{"compound": "La2Rh4AlGe3", "space_group": "P-4m2", "system": "neutral Rh vacancy (site 3 of 3), 30-atom cell", "method": "HSE06", "near-Fermi-level density of states (DOS, window half-width ≈ 0.4 eV) [states/eV per atom]": 0.455}
{"compound": "Al6CuRu3", "space_group": "Amm2, orthorhombic", "system": "neutral vacant Al site (Va_Al) (site 3 of 6), 30-atom cell", "method": "AM05", "near-Fermi-level density of states (DOS, window half-width ≈ 0.4 eV) [states/eV per atom]": 0.388}
{"compound": "Pd4Sb4Sr3", "space_group": "Immm, orthorhombic", "system": "neutral Sr self-interstitial (Sr_i), 33-atom cell", "method": "r²SCAN+SOC", "near-Fermi-level density of states (DOS, window half-width ≈ 0.4 eV) [states/eV per atom]": 0.416}
{"compound": "B2 PdCu", "space_group": "Pm-3m", "system": "Cr substituting for Cu, 1 in 16", "method": "r2SCAN", "remark": "doubtful", "near-Fermi-level density of states (DOS, window half-width ≈ 0.4 eV) [states/eV per atom]": 0.675}
{"compound": "NbPt2S8Sn", "space_group": "C2/m, monoclinic", "system": "neutral antisite Sn on the Pt sublattice (Sn_Pt), 24-atom cell", "method": "optB88-vdW", "remark": "doubtful: the cells may differ in a second way, such as a distortion that only some of them made, so their differences needn't come from the stated change", "near-Fermi-level density of states (DOS, window half-width ≈ 0.4 eV) [states/eV per atom]": 0.203}
{"compound": "In4GaTe4Se", "space_group": "Imm2", "system": "neutral In-on-Te antisite (site 2 of 4), 30-atom cell", "method": "HSE06", "near-Fermi-level density of states (DOS, window half-width ≈ 0.4 eV) [states/eV per atom]": 0.316}
{"compound": "Co2Si3TiZr2", "space_group": "Cmc2_1, orthorhombic", "method": "HSE06", "near-Fermi-level density of states (DOS, window half-width ≈ 0.4 eV) [states/eV per atom]": 0.504, "ΔE_mix vs. Cmcm Zr3Co2Si3 and Cmcm Ti3Co2Si3 [meV per atom]": 18.83}
{"compound": "CNTiV", "space_group": "R3m, rhombohedral", "system": "neutral vacant C site (Va_C) (next to 6 V), 32-atom cell", "method": "PBEsol", "near-Fermi-level density of states (DOS, window half-width ≈ 0.4 eV) [states/eV per atom]": 0.444}
{"compound": "Mo3S4Se4Ti", "space_group": "P3m1, trigonal", "method": "MVS", "near-Fermi-level density of states (DOS, window half-width ≈ 0.4 eV) [states/eV per atom]": 0.123}
{"compound": "Nb3Au2", "space_group": "I4/mmm", "method": "rev-vdW-DF2", "near-Fermi-level density of states (DOS, window half-width ≈ 0.4 eV) [states/eV per atom]": 0.669}
{"compound": "Ag9Ca2Sr", "space_group": "C2/m, monoclinic", "system": "neutral antisite Ca on the Ag sublattice (Ca_Ag) (site 1 of 3), 36-atom cell", "method": "r2SCAN", "near-Fermi-level density of states (DOS, window half-width ≈ 0.4 eV) [states/eV per atom]": 0.424}
{"compound": "Y2Ga2Se", "space_group": "R-3m", "system": "Te substituting for Se, 1 in 7", "method": "HSEsol", "near-Fermi-level density of states (DOS, window half-width ≈ 0.4 eV) [states/eV per atom]": 0.188}
{"compound": "Hf4Ta3MoNb4", "space_group": "I4mm", "method": "r2SCAN", "near-Fermi-level density of states (DOS, window half-width ≈ 0.4 eV) [states/eV per atom]": 1.303, "ΔE_mix vs. P4/nmm HfTaNb and P4/nmm HfMoNb [meV per atom]": 10.26}
{"compound": "Ge3Ni5", "space_group": "P6_3/mcm, hexagonal", "system": "neutral Ni self-interstitial (Ni_i), 32-atom cell", "method": "PBEsol", "near-Fermi-level density of states (DOS, window half-width ≈ 0.4 eV) [states/eV per atom]": 0.459}
{"compound": "Al2C5Si2Zr2", "space_group": "R-3m, rhombohedral", "system": "substitutional O on the C site (O_C) (4-fold site), 1 in 15", "method": "PBEsol", "near-Fermi-level density of states (DOS, window half-width ≈ 0.4 eV) [states/eV per atom]": 0.184}
{"compound": "Nb2W2S5Te3", "space_group": "Pm", "system": "Ta substituting for Nb (4-fold site), 1 in 4", "method": "rVV10", "near-Fermi-level density of states (DOS, window half-width ≈ 0.4 eV) [states/eV per atom]": 0.436}